Formula; Space group; System; Theory; Remark; Electron effective mass [m_e]
C10H14O4Pt; P-1, #2; -; rVV10; doubtful; 2.80
C4H9NO2Se; P-1, #2; pressurized to 1.5 GPa; rVV10; doubtful: the cell isn't fully relaxed; 1.93
Cd6S2SeTe3; P3m1, #156; -; mTASK; -; 0.18
TiSr4GeO8; Cmmm, #65; -; LAK; doubtful; 1.86
TiW2S5Te; Cm, #8; -; r2SCAN+D3(BJ); doubtful: the gap is so narrow that the bands may be inverted; 1.77
RbBrCl2; R-3m, #166; biaxially strained by +1% in the (0001) plane; DFT (PBEsol); -; 0.96
C6H4ClN3; P-1, #2; -; HSE06+D3(BJ); doubtful; 3.50
GaAlS3; R3m, #160; -; r2SCAN+rVV10; -; 0.31
Al4Ga3InN8; P3m1, #156; [0001] axis strained uniaxially by +0.75%; HSE06 hybrid DFT; -; 0.35
Ag3PSe4; Pmn21, #31; -; r2SCAN meta-GGA; -; 0.18
cubic barium zirconium oxide; -; biaxially strained by -1% in the (110) plane; r2SCAN meta-GGA; -; 0.51
C2F3N; Cmc21, #36; pressurized to 3 GPa; TASK; -; 2.25
Mg2BaSi2O7; C2/c, #15; [100] axis strained uniaxially by +2%; r2SCAN+D3(BJ)-ATM+SOC; -; 0.43
ordered Si0.375Ge0.625O2; P1, #1; pressurized to 1.5 GPa; r2SCAN meta-GGA; -; 0.45
Cu2HfK2S4; C2/m, #12; -; r2SCAN meta-GGA; doubtful: the gap is so narrow that the bands may be inverted; 0.48
YCrO3; Pnma; -0.8% uniaxial strain along [100]; DFT (PBEsol); "not the ground state; doubtful: the result may have an error that comes from the set-up or the analysis"; 1.27
Li2BeSnSe4; I-4; at 0.5 GPa; HSE06 hybrid DFT; -; 0.34
Cu2KRbC4; P-4m2, #115; pressurized to 2 GPa; MGGAC; -; 0.38
RuNbLiSi; F-43m, #216; -; SG4; doubtful: the gap is so narrow that the bands may be inverted; 0.30
In3Sc2BN6; P3m1, #156; -; HSE06 hybrid DFT; -; 0.36
C5H3Cl2HgI2N; C2/c, #15; -; r2SCAN+D3(BJ); -; 1.28
C8H18N2Te4; C2/m, #12; biaxially strained by -1.5% in the (100) plane; r2SCAN+D3(BJ); -; 1.36
Ca2CdO3; C2/m; -; DFT (PBEsol); -; 0.32
BaBi2Al2O7; R32; -; r2SCAN-L; -; 0.90